Calculated properties

| Formula | Space group | System | Theory | Remark | Result |
|---|---|---|---|---|---|
| gaseous YH2⁺ | - | singlet, cation of: yttrium dihydride | ωB97X-D3(BJ) | - | Y partial atomic charge (Hirshfeld) 1.38 e; Hirshfeld atomic charge of each H -0.19 e |
| TiSi2 | Fddd | cleavage on the (110) plane, C54 structure, axes b < a < c, cut between atomic planes 0.72 Å apart, with Si outermost on both sides | DFT (r2SCAN) | - | broken-bond density 54.3 per nm²; constrained (uniaxial-strain) modulus M normal to the plane 311 GPa |
| bare Ir(111) surface | - | Mo atom (in ClMoO2; bonded to 2 O and Cl, and to Ir of the surface) of the adsorbed product of the step MoO2Cl2 → MoO2Cl* + Cl*, coverage 0.98 × 10¹⁴ cm⁻² | r²SCAN+rVV10 | the product may have lower forms | bonded Mo–O distance 1.77 angstrom; bonded Mo–Cl distance 2.26 angstrom; adsorbate–substrate bond distance d(Mo–Ir) 2.46 angstrom; vertical position with respect to the top non-H surface atom prior to adsorption 2.2 angstrom |
| Cu + Xe system (two neutral atoms in free space) | - | state: lowest found, energy reference: free atoms | scalar-relativistic ωB97M-V | not checked against measurements | pair potential V(r) at r = 0.7 Å 735.2 eV; pair potential V(r) at r = 0.8 Å 445.0 eV; pair potential V(r) at r = 0.9 Å 269.7 eV; pair potential V(r) at r = 1 Å 165.6 eV; pair potential V(r) at r = 1.1 Å 103.9 eV; pair potential V(r) at r = 1.2 Å 66.65 eV |